Simulation summary

PtCdC2 (space group P4/nmm) (at 5 GPa) was studied in DFT (PBE), where its density of states within about 0.2 eV of the Fermi level equals 0.077 states/eV per atom.
ZrTiC2 (space group R-3m) was studied in DFT (PBEsol), where its density of states within about 0.2 eV of the Fermi level equals 0.154 states/eV per atom, its mean Fermi velocity equals 5.479 10⁵ m/s and its energy relative to the C2/m structure equals -16.02 meV/atom.
BaCaNb2O6 (space group P4/mmm) (on the lattice of SrCaNb2O6) was studied in optB86b-vdW (remark: doubtful), where its density of states within about 0.2 eV of the Fermi level equals 0.241 states/eV per atom.
InCuH2O2 (space group #115) (P = 8 GPa) was studied in BLYP, where its density of states within about 0.2 eV of the Fermi level equals 0.104 states/eV per atom.
Within r2SCAN meta-GGA, Hf2NbMoN4 (space group #156) (ε_biax = -1.6% in the (0001) plane) is found to have a density of states within about 0.2 eV of the Fermi level of 0.428 states/eV per atom.
MnFeSe2 (space group #115) (ε_biax = -1.2% in the (001) plane) was studied in DFT-LDA, where its density of states within about 0.2 eV of the Fermi level equals 0.876 states/eV per atom, its mean Fermi velocity equals 2.184 10⁵ m/s, its spin polarisation near the Fermi level equals -25.45 % and its largest spin moment on one atom equals 1.101 μB.
Within SCAN, HfZrSe4 (space group Cmmm) (at 4 GPa) is found to have a density of states within about 0.2 eV of the Fermi level of 0.046 states/eV per atom.
Within DFT (PBE), Mg7Al (space group #187) is found to have a density of states within about 0.2 eV of the Fermi level of 0.413 states/eV per atom.
Within DFT (PBEsol), InGa (space group #12) is found to have a density of states within about 0.2 eV of the Fermi level of 0.408 states/eV per atom and a mean Fermi velocity of 13.89 10⁵ m/s.
Within DFT-LDA, InVTe4 (space group #187) (remark: doubtful) is found to have a density of states within about 0.2 eV of the Fermi level of 0.853 states/eV per atom.
Within DFT-LDA, Pt3SSe5 (space group #156) ((0001)-plane biaxial strain: +3%, cell clamped out of plane) is found to have a density of states within about 0.2 eV of the Fermi level of 0.239 states/eV per atom, an energy relative to the unstrained cell of 26.36 meV/atom and a mean in-plane stress, positive in tension of 6.965 GPa.
BVC2 (space group R3m) was studied in revPBE, where its density of states within about 0.2 eV of the Fermi level equals 0.094 states/eV per atom.
Within SCAN, Pt3Ge (space group #225) (P = 15 GPa) is found to have a density of states within about 0.2 eV of the Fermi level of 0.515 states/eV per atom and a mean Fermi velocity of 7.068 10⁵ m/s.
Ge2C (space group #44) was studied in DFT (PBE), where its density of states within about 0.2 eV of the Fermi level equals 0.071 states/eV per atom.
LiPt4Au2Cd (space group Pmmm) (-1.2% biaxial strain in the (001) plane) was studied in DFT-LDA, where its density of states within about 0.2 eV of the Fermi level equals 0.500 states/eV per atom, its energy relative to the unstrained cell equals 3.567 meV/atom and its mean in-plane stress, positive in tension equals -2.798 GPa.
Within DFT (PBEsol), TiAg (space group #187) (P = 7.5 GPa) is found to have a density of states within about 0.2 eV of the Fermi level of 1.189 states/eV per atom and a mean Fermi velocity of 2.787 10⁵ m/s.
Within r2SCAN meta-GGA, MnCoPd3Ni3 (space group #115) (ε_biax = -3% in the (001) plane) is found to have a density of states within about 0.2 eV of the Fermi level of 0.666 states/eV per atom, a spin polarisation near the Fermi level of -58.74 %, a largest spin moment on one atom of 3.986 μB, an energy relative to the unstrained cell of 21.57 meV/atom and a mean in-plane stress, positive in tension of -9.369 GPa.
Within DFT (PBEsol), Fe2PdCu (space group #156) is found to have a density of states within about 0.2 eV of the Fermi level of 0.926 states/eV per atom, a mean Fermi velocity of 2.950 10⁵ m/s, a spin polarisation near the Fermi level of -61.20 % and a largest spin moment on one atom of 2.686 μB.
Within r2SCAN meta-GGA, TaGeSi (space group #107) (ε_biax = +0.75% in the (001) plane) is found to have a density of states within about 0.2 eV of the Fermi level of 0.269 states/eV per atom and a mean Fermi velocity of 8.151 10⁵ m/s.
GaAlCO (space group #156) (uniaxial strain ∥ [0001]: +1.2%) was studied in PBE+D3(BJ), where its density of states within about 0.2 eV of the Fermi level equals 0.084 states/eV per atom.
Within DFT (PBEsol), AgAuMn2As2 (space group #115) (in the unit cell of AgCuMn2As2) is found to have a density of states within about 0.2 eV of the Fermi level of 0.518 states/eV per atom, a spin polarisation near the Fermi level of -25.03 % and a largest spin moment on one atom of 3.172 μB.
Within LDA (VWN), SnZrS2 (space group R-3m) (at 1 GPa) is found to have a density of states within about 0.2 eV of the Fermi level of 0.562 states/eV per atom and a mean Fermi velocity of 5.447 10⁵ m/s.
Within r2SCAN+D4, GaBPAs (space group #156) (ε_biax = -2.4% in the (0001) plane) is found to have a density of states within about 0.2 eV of the Fermi level of 0.081 states/eV per atom, an energy relative to the unstrained cell of 14.49 meV/atom and a mean in-plane stress, positive in tension of -5.913 GPa.
Within LAK, WOS (space group #65) (uniaxial strain ∥ [100]: +1%) is found to have a density of states within about 0.2 eV of the Fermi level of 0.319 states/eV per atom.